Calculated properties

1. Sr₂CdAsSb (Cmc2₁, #36), +0.5% biaxial strain in the (010) plane: PET-OMat-S (machine-learned potential) lowest zone-centre optic mode frequency (negative when imaginary) 49.27 1/cm
2. In₂Ga₃AsBi₄ (R3m, #160): PET-OMat-S+D3(BJ) (machine-learned potential) lowest zone-centre optic mode frequency (negative when imaginary) 15.51 1/cm
3. silicon disulfide (Pna2₁, #33), -0.75% biaxial strain in the (001) plane: DFT-HSE06 lowest zone-centre optic mode frequency (negative when imaginary) 91.98 1/cm
4. Cu2CaCl4 (P-42m): PET-OMAD-S (machine-learned potential) lowest zone-centre optic mode frequency (negative when imaginary) 38.07 1/cm
5. TiMnRhSn (F-43m, #216): vdW-DF3-opt1 lowest zone-centre optic mode frequency (negative when imaginary) 210.3 1/cm
6. Ta₂WCo (Fm-3m, #225): DFT-HSE06 lowest zone-centre optic mode frequency (negative when imaginary) 147.0 1/cm
7. Ta₅Pt₂ (I4/mmm, #139): DFT-PBEsol lowest zone-centre optic mode frequency (negative when imaginary) 67.31 1/cm
8. BeAg₂GeS₄ (I-42m, #121), on the lattice of BeAg2SnS4: DFT-HSE06 lowest zone-centre optic mode frequency (negative when imaginary) 51.85 1/cm
9. LiBeP (P-6m2, #187): DFT-PBEsol lowest zone-centre optic mode frequency (negative when imaginary) 216.9 1/cm
10. ordered La₂GaSi₁.₅Ge₁.₅ (C2, #5): DFT-r2SCAN lowest zone-centre optic mode frequency (negative when imaginary) 33.57 1/cm
11. L12 Pt₃Al, +0.8% biaxial strain in the (110) plane: DFT (LDA) lowest zone-centre optic mode frequency (negative when imaginary) 100.9 1/cm
12. Ga₄AlN₂As₃ (R3m, #160), +1% biaxial strain in the (0001) plane: DFT-PBEsol lowest zone-centre optic mode frequency (negative when imaginary) 45.79 1/cm